Calculated properties

We ran DFT-PBEsol on the orthorhombic NiGe (001) surface (11.5 Å thick film) and found that its average nearest-neighbor distance is 2.329 angstrom, its extent of the slab's atomic coordinates along the surface normal is 10.26 angstrom and its smallest interatomic separation is 2.315 angstrom.
We ran DFT-PBEsol on the cubic AlP (110) surface (3.9 Å thick film) and found that its average nearest-neighbor distance is 2.292 angstrom, its extent of the slab's atomic coordinates along the surface normal is 2.303 angstrom and its smallest interatomic separation is 2.292 angstrom.
We ran DFT-PBE on the tetragonal SrSi2 (110) surface (6.3 Å thick film) and found that its average nearest-neighbor distance is 2.618 angstrom, its extent of the slab's atomic coordinates along the surface normal is 4.787 angstrom and its smallest interatomic separation is 2.318 angstrom.
We ran DFT-PBE on the zinc blende InBi (110) surface (14.5 Å thick film) and found that its average nearest-neighbor distance is 2.954 angstrom, its extent of the slab's atomic coordinates along the surface normal is 12.76 angstrom and its smallest interatomic separation is 2.942 angstrom.
We ran PBE+D3(BJ) on a sheet of Mo2S3Se (C2/m) (1 layer) and found that its average nearest-neighbor distance is 2.421 angstrom, its thickness d from the bottommost to the topmost atom is 3.292 angstrom, its a is 3.184 angstrom and its length of lattice vector b is 5.509 angstrom.
When the Al2Cu (001) surface (C2/m) (18.0 Å thick film) is calculated with DFT-PBE, the average nearest-neighbor distance is 2.620 angstrom, the extent of the slab's atomic coordinates along the surface normal is 15.96 angstrom and the smallest interatomic separation is 2.584 angstrom.
When the AuCu (100) surface (Pmmn) (4.2 Å thick film) is calculated with DFT-PBEsol, the average nearest-neighbor distance is 2.550 angstrom, the extent of the slab's atomic coordinates along the surface normal is 2.878 angstrom and the smallest interatomic separation is 2.453 angstrom.
We ran rev-vdW-DF2 on an ultrathin sheet of Pb3SnO4 (Pm) (2L) and found that its average nearest-neighbor distance is 2.212 angstrom, its thickness d from the bottommost to the topmost atom is 8.749 angstrom and its mean spacing of neighbouring layers is 5.976 angstrom.
We ran DFT-PBE on the HfGeTe4 (110) surface (Cmc2_1) (3.8 Å thick film) and found that its average nearest-neighbor distance is 2.695 angstrom, its extent of the slab's atomic coordinates along the surface normal is 4.444 angstrom and its smallest interatomic separation is 2.622 angstrom.
When the (110) surface of L10 IrV (P4/mmm) (7.7 Å film) is calculated with DFT-PBEsol, the average nearest-neighbor distance is 2.594 angstrom, the extent of the slab's atomic coordinates along the surface normal is 5.650 angstrom and the smallest interatomic separation is 2.579 angstrom.
When the wurtzite ZnTe (11-20) surface (4.3 Å thick film) is calculated with DFT-PBE, the average nearest-neighbor distance is 2.587 angstrom, the extent of the slab's atomic coordinates along the surface normal is 2.588 angstrom and the smallest interatomic separation is 2.587 angstrom.
When the Nb3CN2 (010) surface (Immm) (6.6 Å thick film) is calculated with DFT-PBE, the average nearest-neighbor distance is 2.140 angstrom, the extent of the slab's atomic coordinates along the surface normal is 4.701 angstrom and the smallest interatomic separation is 2.063 angstrom.
We ran DFT-PBEsol on the ordered Mg0.5Cd0.5S0.5Se0.5 (11-20) surface (P3m1) (8.3 Å thick film) and found that its average nearest-neighbor distance is 2.457 angstrom, its extent of the slab's atomic coordinates along the surface normal is 6.725 angstrom and its smallest interatomic separation is 2.372 angstrom.
When the ZnGePAs (11-20) surface (R3m) (3.9 Å thick film) is calculated with DFT-PBEsol, the average nearest-neighbor distance is 2.281 angstrom, the extent of the slab's atomic coordinates along the surface normal is 2.600 angstrom and the smallest interatomic separation is 2.237 angstrom.
When the 2H-GaAs (10-10) surface (6.9 Å thick film) is calculated with DFT (r2SCAN), the average nearest-neighbor distance is 2.402 angstrom, the extent of the slab's atomic coordinates along the surface normal is 5.139 angstrom and the smallest interatomic separation is 2.364 angstrom.
We ran PBE+D3(BJ) on a sheet of Ga2TeSe (Cm) (2 layers) and found that its average nearest-neighbor distance is 2.508 angstrom, its thickness d from the bottommost to the topmost atom is 12.63 angstrom and its mean spacing of neighbouring layers is 7.275 angstrom.